crystal & space group & system & functional & remark & result & lab value \\
\hline
Cs$_{3}$H$_{2}$Br & P$\bar{3}$m1, no. 164 & neutral H self-interstitial, 24-atom cell & HSE & - & computed largest energy gap near the Fermi level 2.520 eV; computed highest occupied to lowest unoccupied eigenvalue gap 1.006 eV; net spin magnetisation per cell 1 μB; maximum atom-resolved spin moment 0.015 μB & - \\
ordered CuAlS$_{0.5}$Te$_{1.5}$ & C2, no. 5 & Te-site Cl (site 1 of 2), 1 in 12 & SCAN+rVV10 & - & computed largest energy gap near the Fermi level 1.250 eV; computed highest occupied to lowest unoccupied eigenvalue gap 0.000 eV & - \\
copper zinc silicon sulfide & Pmn2$_{1}$, no. 31 & Cu-site Ca, 1 in 8 & BEEF-vdW & - & computed largest energy gap near the Fermi level 1.251 eV; computed highest occupied to lowest unoccupied eigenvalue gap 0.000 eV & undoped Cu2ZnSiS4 (wurtz-stannite, Pmn21): band gap 2.97 eV (300 K, indirect) \\
AgRbO$_{2}$ & Pmmm, no. 47 & neutral Ag self-interstitial, 32-atom cell & GGA-PBEsol & doubtful: the moment doesn't fit the electron count, so bands are partly filled on this k-mesh & computed largest energy gap near the Fermi level 0.369 eV; computed highest occupied to lowest unoccupied eigenvalue gap 0.000 eV & - \\